{"compound": "tetragonal HfNi₄", "space_group": "I4/m", "method": "r2SCAN+rVV10", "density of states within about 0.4 eV of the Fermi level [states/eV per atom]": 1.079}
{"compound": "monoclinic Au₄Cu₂LiZn₂", "space_group": "C2/m", "method": "vdW-DF3-opt1", "density of states within about 0.4 eV of the Fermi level [states/eV per atom]": 0.260, "energy of mixing from Au4Cu2Zn3 and Au4Cu2Li3 in the C2/m structure [meV/atom]": -12.49}
{"compound": "tetragonal HfPd₁₄Ag", "space_group": "P4/mmm", "system": "neutral palladium vacancy (site 3 of 5), calculated in a cell of 32 atoms", "method": "mBEEF", "density of states within about 0.4 eV of the Fermi level [states/eV per atom]": 1.077}
{"compound": "cubic SrFeO₃", "system": "neutral iron vacancy, calculated in a cell of 35 atoms", "method": "HSE06", "density of states within about 0.4 eV of the Fermi level [states/eV per atom]": 0.113, "spin polarisation near the Fermi level [%]": 17.40, "net spin moment of the cell [μB]": 20, "largest spin moment on one atom [μB]": 3.049}
{"compound": "rhombohedral HfZrTi₂N₄", "space_group": "R-3m", "system": "neutral zirconium-on-titanium antisite defect, calculated in a cell of 32 atoms", "method": "r2SCAN", "density of states within about 0.4 eV of the Fermi level [states/eV per atom]": 0.368}
{"compound": "orthorhombic GeS", "space_group": "Amm2", "method": "v2-sregTM", "density of states within about 0.4 eV of the Fermi level [states/eV per atom]": 0.068}
{"compound": "cubic NiAu₇", "space_group": "Fm-3m", "method": "PBEsol", "remark": "doubtful", "density of states within about 0.4 eV of the Fermi level [states/eV per atom]": 0.491}
{"compound": "tetragonal Hf₂PdNi₃Al₂", "space_group": "P-4m2", "system": "neutral palladium-on-nickel antisite defect (site 1 of 3), calculated in a cell of 32 atoms", "method": "r2SCAN", "density of states within about 0.4 eV of the Fermi level [states/eV per atom]": 0.596}